Simulation summary

Within r2SCAN with a full core hole, an O atom (of a hydroxyl; neighbours Ga at 1.90 Å (which has 4 O), In at 2.29 Å (5 O); H at 0.985 Å; 0.98 Å from the defect) at interstitial H (charge +1; as a hydroxyl; nearest metals Ga at 2.4 Å, Zn at 2.5 Å, In at 2.7 Å, Ga at 2.8 Å and In at 3.1 Å) in non-crystalline InGaZnO₄ (1 eV broadening, energy scale calibrated to ZnO's measured peak) (remark: not checked against measurements; a learned potential made the glass) is found to have a maximum cross-section σ_max of the 1st of 2 O K-edge absorption peaks of 0.73 Mb and an O K-edge absorption cross section at the 2nd of 2 peaks of 1.49 Mb.